DFT results

When an In atom (bonded to 5 O; 3.44 Å from the defect) at interstitial H (charge -1; as H on metal; nearest metals Ga at 1.6 Å, Ga at 2.0 Å, Ga at 2.8 Å, Zn at 3.3 Å and In at 3.4 Å) in reduced-density amorphous InGaZnO4 (ρ = 4.75 g cm⁻³) is calculated with r²SCAN (remark: not checked against measurements; a learned potential made the glass; usually not the lowest form at this charge; without the cell's charged background, about 0.2 eV higher per unit of positive charge; with the core hole its sign may differ), the ΔE_B(In 1s, initial state) with respect to the pristine-film In average is 0.13 eV and the initial-state ΔBE(In 1s) vs. the same atom without the defect is -0.13 eV.